Calculated properties

Task: estimate the r²SCAN+rVV10//rev-vdW-DF2 result for the reaction Ru(CH3)(CO)2* → Ru(CH3)(CO)* + CO* on Ru(0001) (remark: the same calculation in rev-vdW-DF2 missed its lab check).
Answer: barrier height from the adsorbed reactant to the transition state 0.29 eV

Task: estimate the r²SCAN+rVV10//rev-vdW-DF2 result for *CH₂N → *CH₂ + *N over Mo(110) (remark: the same calculation in rev-vdW-DF2 missed its lab check).
Answer: barrier height from the adsorbed reactant to the transition state 0.96 eV

Task: estimate the rev-vdW-DF2 result for the reaction O3* → O2* + O* on Rh(111) precovered with 9.9 O per nm² (1.01 nm² cell) (remark: this method missed its lab check on clean surfaces' barriers; the layer rearranges into a higher form than its reference, and a lower one may exist; it may split as it lands; the saddle has no imaginary mode on a rigid slab; the search may have missed a lower arrangement of the layer).
Answer: barrier height from the adsorbed reactant to the transition state 0.18 eV